At the HSE06 level, SnPO3F in P21/c shows a computed electronic band gap of 4.45 eV.